Crystal	Method	V/N [Å3/atom]
chalcopyrite CdGeAs2	PBEsol+D3(BJ)	24.4